First-principles data

With DFT-LDA, we obtain for the (0 0 1) face of monoclinic Al2Ge2O7 (space group C2/c, no. 15) (4.6-Å-thick slab) an ionization energy of 6.84 eV.

Calculations on the (10-10) surface of MgSc2SnO6 (space group P-3m1) (11.6 Å film) with mBEEF yield an ionization energy of 5.57 eV.

With HLE17, we obtain for the (1 1 0) face of cubic Cs2NaScH6 (space group Fm-3m, no. 225) (9.4-Å-thick slab) an ionization energy of 6.22 eV.

Calculations on the (1 1 0) face of triclinic CaSbO4 (space group P-1, no. 2) (11.4-Å-thick slab) with DFT-LDA yield an ionization energy of 6.34 eV.

With DFT-LDA, we obtain for the (11-20) face of rhombohedral Ga3Al2N3P2 (space group R3m, no. 160) (6.8-Å-thick slab) an ionization energy of 5.32 eV.

Calculations on the (1 1 0) face of cubic Cs2NaTiF6 (space group Fm-3m, no. 225) (12.3-Å-thick slab) with HISS (remark: doubtful: this k-mesh is coarse for a metal) yield an ionization energy of 5.38 eV.

With GGA-PBEsol, we obtain for the (0 1 0) face of orthorhombic BeCd2SeTe2 (space group Imm2, no. 44) (8.5-Å-thick slab) an ionization energy of 5.03 eV.

With r2SCAN+D3(BJ), we obtain for a free-standing 2D crystal of monoclinic Sn2Se3Te (space group Pm, no. 6) (1L) (remark: doubtful) an ionization energy of 5.78 eV.

With vdW-DF-C09, we obtain for a free-standing 2D crystal of monoclinic ZnMoO4 (space group C2/c, no. 15) (1L) an ionization energy of 7.72 eV.

Calculations on the (1 0 0) face of orthorhombic Cd4ZnS5 (space group Imm2, no. 44) (6.1-Å-thick slab) with GGA-PBEsol yield an ionization energy of 5.90 eV.

Calculations on the (010) surface of Hg3STe2 (space group Imm2) (6.7 Å film) with HSE yield an ionization energy of 5.52 eV.

Calculations on the (1 0 0) face of orthorhombic In2PAs (space group Pca21, no. 29) (10.9-Å-thick slab) with HISS yield an ionization energy of 5.55 eV.

With HISS, we obtain for the (0 1 0) face of monoclinic In2HfSiO7 (space group Cm, no. 8) (4.4-Å-thick slab) an ionization energy of 7.81 eV.

Calculations on a free-standing 2D crystal of monoclinic Hf2ZrSnS8 (space group C2/m, no. 12) (N = 2 layers) with rVV10 yield an ionization energy of 6.68 eV.

With GGA-PBEsol, we obtain for the (11-20) surface of Ba2SnTe3 (space group P-3m1) (9.5 Å film) an ionization energy of 4.02 eV.

With GGA-PBEsol, we obtain for the (1 1 0) face of tetragonal RbCl2F (space group P4/mmm, no. 123) (14.0-Å-thick slab) an ionization energy of 6.09 eV.

Calculations on the (1 0 0) face of tetragonal CeCoGeH (space group P4/nmm, no. 129) (9.9-Å-thick slab) with r²SCAN yield an ionization energy of 3.35 eV.

Calculations on the (11-20) face of trigonal GaBN2 (space group P3m1, no. 156) (4.3-Å-thick slab) with AM05 yield an ionization energy of 5.06 eV.

With HISS, we obtain for the (0 1 0) face of monoclinic Li2BrI (space group Cm, no. 8) (8.6-Å-thick slab) an ionization energy of 7.70 eV.

Calculations on the (0 0 1) face of roterbärite (CuPdBiSe3) (13.3-Å-thick slab) with HSE yield an ionization energy of 5.59 eV.

Calculations on the (1 0 0) face of tetragonal BeCu2Br4 (space group I-42m, no. 121) (8.4-Å-thick slab) with r²SCAN yield an ionization energy of 5.81 eV.

With PBEsol+SOC, we obtain for a sheet of Ca2MnBr6 (space group C2/m) (1 layer) an ionization energy of 6.27 eV.

Calculations on the (0 1 0) face of monoclinic BaAsF (space group C2/m, no. 12) (6.7-Å-thick slab) with rev-vdW-DF2 yield an ionization energy of 2.75 eV.

With r²SCAN, we obtain for the (11-20) face of rhombohedral Pb2SeTe (space group R3m, no. 160) (4.3-Å-thick slab) an ionization energy of 4.96 eV.

Calculations on the (1 0 0) face of tetragonal Mg4MnSTe4 (space group I-4, no. 82) (19.7-Å-thick slab) with HSE yield an ionization energy of 5.68 eV.

With vdW-DF2, we obtain for the (11-20) surface of In4P2AsSb (space group P3m1) (4.3 Å film) an ionization energy of 5.57 eV.

With optPBE-vdW, we obtain for the (1 0 0) face of orthorhombic CsCuS (space group Cmcm, no. 63) (5.3-Å-thick slab) an ionization energy of 2.37 eV.

Calculations on the (0 0 1) face of tetragonal YScN2 (space group I41/amd, no. 141) (7.0-Å-thick slab) with GGA-PBEsol yield an ionization energy of 3.34 eV.

With HSE, we obtain for the (11-20) face of hexagonal SrHOBr (space group P63mc, no. 186) (10.4-Å-thick slab) an ionization energy of 6.97 eV.

Calculations on the (1 1 0) face of cubic Na2LiRhH6 (space group Fm-3m, no. 225) (10.2-Å-thick slab) with LAK yield an ionization energy of 5.72 eV.

With DFT-LDA, we obtain for the (1 0 0) face of monoclinic HfO2 (5.0-Å-thick slab) an ionization energy of 7.66 eV.

With r2SCAN+D3(BJ), we obtain for a free-standing 2D crystal of rhombohedral CdBr2 (space group R-3m, no. 166) (N = 2 layers) an ionization energy of 7.58 eV.